Computed values

Task: estimate the revPBE+D3(BJ) result for rhombohedral Bi (R-3m, rhombohedral) (under +1.5% shear between [1-100] and [0001]).
Answer: energy relative to the unstrained cell 0.698 meV/atom and shear stress 0.414 GPa